Si(110) surface with each topmost Si atom bonded to one H atom, etch step (*Si)SiF3 + HCl(g) → *SiH + SiClF3(g) (HCl breaking the last Si-Si back bond; once the site has reacted with 2 HF), periodic slab with a lateral area of 1.25 nm² / transition-state theory on rev-vdW-DF2//r2SCAN+rVV10 (remark: r2SCAN+rVV10 missed its lab check on barriers; a lower path may exist) / log₁₀[r(1 Torr, 25 °C)/s⁻¹] for reaction from the gas phase (r per free site) -36.0 / log₁₀[r(1 Torr, 250 °C)/s⁻¹] for reaction from the gas phase (r per free site) -19.5 / log₁₀[r(1 Torr, 600 °C)/s⁻¹] for reaction from the gas phase (r per free site) -10.5 / common logarithm of the rate coefficient in s⁻¹ for crossing the barrier from the adsorbed state at 25 °C -29.7 / common logarithm of the rate coefficient in s⁻¹ for crossing the barrier from the adsorbed state at 250 °C -12.2
α-cristobalite SiO2(101) with 4.9 single Si-OH groups per nm², reaction O-VOCl2* + H → O-VOCl* + HCl (ligand's removal by a hydrogen atom; following O-H* + VOCl3 → O-VOCl2* + HCl; the grafted V is bonded to one O of the surface), 1.63 nm² slab cell / transition-state theory on RPBE//r2SCAN+rVV10 (remark: not checked against measurements) / log10 of the gas-surface reaction rate in s⁻¹ per free site at a reactant gas pressure of 1 Torr and 100 °C 4.7 / log10 of the gas-surface reaction rate in s⁻¹ per free site at a reactant gas pressure of 1 Torr and 200 °C 5.0 / log10 of the gas-surface reaction rate in s⁻¹ per free site at a reactant gas pressure of 1 Torr and 300 °C 5.3 / log10 of the gas-surface reaction rate in s⁻¹ per free site at a reactant gas pressure of 1 Torr and 400 °C 5.4
Ge(111) surface with each topmost Ge atom bonded to one H atom, etch step (*Ge)GeCl3 + HCl(g) → *GeH + GeCl4(g) (HCl breaking the last Ge-Ge back bond), periodic slab with a lateral area of 1.25 nm² / transition-state theory on rev-vdW-DF2//r2SCAN+rVV10 (remark: r2SCAN+rVV10 missed its lab check on barriers) / log₁₀[r(1 Torr, 25 °C)/s⁻¹] for reaction from the gas phase (r per free site) -28.1 / log₁₀[r(1 Torr, 250 °C)/s⁻¹] for reaction from the gas phase (r per free site) -14.9 / log₁₀[r(1 Torr, 600 °C)/s⁻¹] for reaction from the gas phase (r per free site) -7.7 / common logarithm of the rate coefficient in s⁻¹ for crossing the barrier from the adsorbed state at 25 °C -22.6 / common logarithm of the rate coefficient in s⁻¹ for crossing the barrier from the adsorbed state at 250 °C -8.0